DFT results

orthorhombic Co5 Ni1 Zr6 in #71 was studied in r²SCAN, where its mean net atomic charge of Zr from Bader analysis equals 1.34 e, its mean net atomic charge of Co from Bader analysis equals -1.34 e and its mean net atomic charge of Ni from Bader analysis equals -1.38 e.